DFT results

Crystal & Symmetry & Case & Functional & Remark & Result \\
\hline
Ru-Co-Cu-Al compound RuCoCu$_2$Al$_6$ & P3m1, No. 156 & - & HSE12 & - & D(E) averaged from about 0.2 eV below to about 0.2 eV above E$_F$ 0.245 states/eV per atom \\
Cr-Ru compound CrRu$_2$ & C2/m, No. 12 & -1.2% equibiaxial strain in (001) & BLYP & - & D(E) averaged from about 0.2 eV below to about 0.2 eV above E$_F$ 1.040 states/eV per atom \\
La-Ir-Pd compound LaIrPd & Imma, No. 74 & +4.5% (001) biaxial strain, out-of-plane dimension fixed & DFT-r2SCAN & - & D(E) averaged from about 0.2 eV below to about 0.2 eV above E$_F$ 0.658 states/eV per atom; strain energy 67.94 meV atom⁻¹; half-trace of the in-plane stress tensor (compression negative) 11.10 GPa \\
Sc-V-Ga compound ScV$_2$Ga$_4$ & I4/mmm, No. 139 & - & DFT-PBEsol & - & D(E) averaged from about 0.2 eV below to about 0.2 eV above E$_F$ 0.521 states/eV per atom; Voigt–Reuss–Hill shear modulus 88.96 GPa; Young's modulus E in the Hill approximation 218.1 GPa; elastic stiffness constant C$_{11}$ 226.6 GPa; elastic stiffness constant C$_{12}$ 116.0 GPa; elastic stiffness constant C$_{13}$ 64.87 GPa \\
Mg3Y4Ga & P4/mmm & - & DFT-HSE06 & - & D(E) averaged from about 0.2 eV below to about 0.2 eV above E$_F$ 0.609 states/eV per atom \\
Pt-Co-Al compound Pt$_2$CoAl$_3$ & P4/mmm, No. 123 & - & DFT-r2SCAN & - & D(E) averaged from about 0.2 eV below to about 0.2 eV above E$_F$ 0.459 states/eV per atom; Voigt–Reuss–Hill shear modulus 77.36 GPa; Young's modulus E in the Hill approximation 206.2 GPa; elastic stiffness constant C$_{11}$ 313.8 GPa; elastic stiffness constant C$_{12}$ 125.3 GPa; elastic stiffness constant C$_{13}$ 180.0 GPa \\
lutetium iron carbide (LuFeC$_2$) & P4/nmm, No. 129 & - & OFR2 & - & D(E) averaged from about 0.2 eV below to about 0.2 eV above E$_F$ 0.412 states/eV per atom; degree of spin polarisation around E$_F$ -47.25 %; maximum local spin moment 1.018 μ_B \\
Ta-Nb-Ru compound TaNb$_4$Ru$_5$ & P2/m, No. 10 & 7.5 GPa & LDA (VWN) & - & D(E) averaged from about 0.2 eV below to about 0.2 eV above E$_F$ 0.671 states/eV per atom \\
Mg-Co-Pb compound MgCoPb & P4/nmm, No. 129 & - & DFT-PBEsol & - & D(E) averaged from about 0.2 eV below to about 0.2 eV above E$_F$ 0.771 states/eV per atom; Voigt–Reuss–Hill shear modulus 25.05 GPa; Young's modulus E in the Hill approximation 67.20 GPa; elastic stiffness constant C$_{11}$ 126.2 GPa; elastic stiffness constant C$_{12}$ 35.94 GPa; elastic stiffness constant C$_{13}$ 45.48 GPa \\
MoPtAgAl & F-43m & - & PBEsol+SOC & - & D(E) averaged from about 0.2 eV below to about 0.2 eV above E$_F$ 1.053 states/eV per atom; maximum local spin moment 0.772 μ_B; highest atom-resolved orbital moment m$_L$ in absolute value 0.047 μ_B \\
Ta3NbRu3Co & Amm2 & - & MS-PBEl & doubtful: the average over energy may be far from the value at the Fermi level itself, and can even change the other way & D(E) averaged from about 0.2 eV below to about 0.2 eV above E$_F$ 0.839 states/eV per atom \\
NaC & P-6m2 & - & DFT-r2SCAN & - & D(E) averaged from about 0.2 eV below to about 0.2 eV above E$_F$ 0.680 states/eV per atom; ⟨v$_F$⟩ 5.016 10⁵ m/s; energy relative to the I41/acd phase 2250 meV atom⁻¹ \\
Fe3Co4Pd & Pm & +1.5% biaxial strain in the (001) plane & DFT (LDA) & - & D(E) averaged from about 0.2 eV below to about 0.2 eV above E$_F$ 0.981 states/eV per atom; degree of spin polarisation around E$_F$ -59.28 %; maximum local spin moment 2.590 μ_B \\
Au-Al compound Au$_2$Al & P6$_3$/mmc, No. 194 & - & DFT-PBEsol & - & D(E) averaged from about 0.2 eV below to about 0.2 eV above E$_F$ 0.226 states/eV per atom \\
Ru-Au compound Ru$_5$Au & P4/mmm, No. 123 & - & MS0 & - & D(E) averaged from about 0.2 eV below to about 0.2 eV above E$_F$ 1.040 states/eV per atom \\
Ba-La-Ir compound BaLa$_2$Ir & R$\bar{3}$m, No. 166 & +1% (0001) biaxial strain, out-of-plane dimension fixed & AM05 & - & D(E) averaged from about 0.2 eV below to about 0.2 eV above E$_F$ 0.902 states/eV per atom; ⟨v$_F$⟩ 2.907 10⁵ m/s \\
zinc nickel sulfide (ZnNi$_3$S$_4$) & P$\bar{4}$3m, No. 215 & - & WC & - & D(E) averaged from about 0.2 eV below to about 0.2 eV above E$_F$ 0.887 states/eV per atom; Voigt–Reuss–Hill shear modulus 24.75 GPa; Young's modulus E in the Hill approximation 64.66 GPa; elastic stiffness constant C$_{11}$ 92.24 GPa; elastic stiffness constant C$_{12}$ 37.22 GPa; elastic stiffness constant C$_{44}$ 23.07 GPa \\
Ir-Au compound IrAu$_5$ & C2/m, No. 12 & - & BLYP & - & D(E) averaged from about 0.2 eV below to about 0.2 eV above E$_F$ 0.590 states/eV per atom; degree of spin polarisation around E$_F$ -8.34 %; maximum local spin moment 0.372 μ_B \\
Ti3CrB4 & R-3m & - & DFT-r2SCAN & - & D(E) averaged from about 0.2 eV below to about 0.2 eV above E$_F$ 0.382 states/eV per atom \\
Hf$_2$NbS$_3$Te$_3$ & P3m1, No. 156 & -2% equibiaxial strain in (0001) & DFT (LDA) & - & D(E) averaged from about 0.2 eV below to about 0.2 eV above E$_F$ 0.507 states/eV per atom \\
Ru3Ni & Pmm2 & - & DFT-r2SCAN & - & D(E) averaged from about 0.2 eV below to about 0.2 eV above E$_F$ 0.981 states/eV per atom; ⟨v$_F$⟩ 3.646 10⁵ m/s \\
TaRu & P4/mmm & +0.5% biaxial strain in the (100) plane & DFT-PBEsol & - & D(E) averaged from about 0.2 eV below to about 0.2 eV above E$_F$ 1.004 states/eV per atom; ⟨v$_F$⟩ 4.914 10⁵ m/s; strain energy 0.709 meV atom⁻¹; half-trace of the in-plane stress tensor (compression negative) 1.880 GPa \\
Ba-Mg-Pb-Sn compound Ba$_2$Mg$_4$PbSn$_3$ & P$\bar{4}$m2, No. 115 & - & PBEsol+D3(BJ) & - & D(E) averaged from about 0.2 eV below to about 0.2 eV above E$_F$ 0.221 states/eV per atom \\
lanthanum nickel palladium nitride (La$_4$NiPdN$_4$) & Cmmm, No. 65 & - & DFT-HSE06 & doubtful: the average over energy may be far from the value at the Fermi level itself, and can even change the other way & D(E) averaged from about 0.2 eV below to about 0.2 eV above E$_F$ 0.033 states/eV per atom \\
platinum copper germanide (Pt$_3$CuGe$_6$) & R$\bar{3}$m, No. 166 & +2% [0001] uniaxial strain & DFT-PBEsol & - & D(E) averaged from about 0.2 eV below to about 0.2 eV above E$_F$ 0.346 states/eV per atom; strain energy 3.394 meV atom⁻¹; uniaxial stress (+ tensile, − compressive) 3.145 GPa \\
AuCd-type NbPt & - & - & OFR2 & - & D(E) averaged from about 0.2 eV below to about 0.2 eV above E$_F$ 0.843 states/eV per atom; ⟨v$_F$⟩ 4.134 10⁵ m/s \\
Ir3PtCu2 & P4mm & - & DFT-r2SCAN & - & D(E) averaged from about 0.2 eV below to about 0.2 eV above E$_F$ 0.992 states/eV per atom \\
Y2Re2CSi2 & C2/m & - & DFT-PBEsol & - & D(E) averaged from about 0.2 eV below to about 0.2 eV above E$_F$ 0.543 states/eV per atom \\
Ca-Pd-Cu-Ga compound CaPdCuGa$_2$ & I$\bar{4}$m2, No. 119 & 10 GPa & DFT-r2SCAN & - & D(E) averaged from about 0.2 eV below to about 0.2 eV above E$_F$ 0.465 states/eV per atom \\
lutetium copper phosphide (LuCuP$_2$) & P4/nmm, No. 129 & - & AM05 & - & D(E) averaged from about 0.2 eV below to about 0.2 eV above E$_F$ 0.201 states/eV per atom \\
Fe3Ir & P63/mmc & +3% biaxial strain in the (0001) plane & DFT-r2SCAN & - & D(E) averaged from about 0.2 eV below to about 0.2 eV above E$_F$ 1.300 states/eV per atom; half-trace of the in-plane stress tensor (compression negative) 17.54 GPa \\
CdP2 & R3m & - & DFT (LDA) & - & D(E) averaged from about 0.2 eV below to about 0.2 eV above E$_F$ 0.099 states/eV per atom \\